| formula | case | theory | remark | electronic energy of the S = 1/2 state relative to the S = 3/2 state [eV] |
|---|---|---|---|---|
| gaseous Ru(C2H4)⁺ | quartet, cation of: (ethylene)ruthenium | B2GP-PLYP-D3(BJ)//ωB97X-D3(BJ) | the doublet is spin-contaminated, so the true gap may differ much | 0.60 |
| gaseous V(OH)3⁻ | quartet, anion of: trihydroxovanadium | PBE0-D3(BJ)//ωB97X-D3(BJ) | the doublet is spin-contaminated, so the true gap may differ much | 0.50 |
| gaseous MoI4⁻ | quartet, anion of: molybdenum tetraiodide | B2GP-PLYP-D3(BJ)//ωB97X-D3(BJ) | the doublet is spin-contaminated, so the true gap may differ much | 0.44 |
| gaseous WOF | name: fluorooxotungsten | B2GP-PLYP-D3(BJ)//ωB97X-D3(BJ) | the doublet is spin-contaminated, so the true gap may differ much | 0.44 |
| gaseous CoF(CO)3⁺ | quartet, cation of: tricarbonylfluorocobalt | r2SCAN-D4//ωB97X-D3(BJ) | a ground state's spin is unsure | -0.09 |
| gaseous Nb(OH)2 | name: dihydroxoniobium | ωB97M-V//ωB97X-D3(BJ) | the doublet is spin-contaminated, so the true gap may differ much | 0.48 |
| gaseous Nb(NMe2)3⁻ | quartet, anion of: tris(dimethylamido)niobium | B2GP-PLYP-D3(BJ)//ωB97X-D3(BJ) | a ground state's spin is unsure | 0.19 |
| gaseous RhClBr | name: bromochlororhodium | B2GP-PLYP-D3(BJ)//ωB97X-D3(BJ) | - | 0.32 |
| gaseous TiCp(NMe2)⁻ | quartet, anion of: (cyclopentadienyl)(dimethylamido)titanium | B2GP-PLYP-D3(BJ)//ωB97X-D3(BJ) | the doublet is spin-contaminated, so the true gap may differ much; a ground state's spin is unsure; more diffuse functions might bind the anion more | 0.13 |
| gaseous TiBr | name: titanium monobromide | r2SCAN-D4//ωB97X-D3(BJ) | the doublet is spin-contaminated, so the true gap may differ much | 0.59 |
| gaseous PdF2⁺ | quartet, cation of: palladium difluoride | r2SCAN-D4//ωB97X-D3(BJ) | a ground state's spin is unsure | 0.18 |
| gaseous TiI2⁻ | quartet, anion of: titanium diiodide | ωB97M-V//ωB97X-D3(BJ) | a ground state's spin is unsure | 0.09 |
| gaseous ReS2 | name: rhenium disulfide | PBE0-D3(BJ)//ωB97X-D3(BJ) | the doublet is spin-contaminated, so the true gap may differ much | 0.42 |
| gaseous Co(acac)2 | name: bis(acetylacetonato)cobalt | r2SCAN-D4//ωB97X-D3(BJ) | - | 0.19 |
| gaseous MoF(NH2)⁺ | quartet, cation of: amidofluoromolybdenum | r2SCAN-D4//ωB97X-D3(BJ) | the doublet is spin-contaminated, so the true gap may differ much | 0.61 |
| gaseous Ru(NMe2) | name: (dimethylamido)ruthenium | ωB97M-V//ωB97X-D3(BJ) | the doublet is spin-contaminated, so the true gap may differ much | 0.42 |
| gaseous CoCl2(PMe3) | name: dichloro(trimethylphosphine)cobalt | PBE0-D3(BJ)//ωB97X-D3(BJ) | the doublet is spin-contaminated, so the true gap may differ much | 0.46 |
| gaseous CoCp(C2H4)⁺ | quartet, cation of: (cyclopentadienyl)(ethylene)cobalt | ωB97M-V//ωB97X-D3(BJ) | the doublet is spin-contaminated, so the true gap may differ much | 0.39 |
| gaseous B(CO) | name: carbonylboron | PBE0-D3(BJ)//ωB97X-D3(BJ) | - | 0.56 |
| gaseous RhFCl2⁻ | quartet, anion of: dichlorofluororhodium | ωB97M-V//ωB97X-D3(BJ) | a ground state's spin is unsure | -0.04 |
| gaseous MoMeCl3⁻ | quartet, anion of: trichloro(methyl)molybdenum | B2GP-PLYP-D3(BJ)//ωB97X-D3(BJ) | the doublet is spin-contaminated, so the true gap may differ much | 0.56 |
| gaseous MoSF2⁻ | quartet, anion of: difluorosulfidomolybdenum | r2SCAN-D4//ωB97X-D3(BJ) | - | 0.26 |
| gaseous Fe(C2H4)(CO)3⁺ | quartet, cation of: tricarbonyl(ethylene)iron | B2GP-PLYP-D3(BJ)//ωB97X-D3(BJ) | a ground state's spin is unsure | -0.11 |
| gaseous W(CO)2(NH3)⁺ | quartet, cation of: amminedicarbonyltungsten | B2GP-PLYP-D3(BJ)//ωB97X-D3(BJ) | - | 0.11 |